DFT results

Compound	Symmetry	experiment	Method	Theoretical minimum direct band gap [eV]
N-Nb₂O₅	-	Nb2O5 (orthorhombic, Pbam): band gap 3.5 eV	DFT-HSE06	3.612
tetragonal AlK₃F₆	I4/m	-	evGW@r2SCAN	11.97